[r²SCAN] KYMo2O8 (P-3m1): energy separation between the two highest valence bands = 0.00 eV
[r²SCAN+rVV10] Gd(OH)2Br (P2_1/m): absolute value of eQV_zz/h at the bromine nucleus = 63.2 MHz, highest Br NQR frequency = 34.7 MHz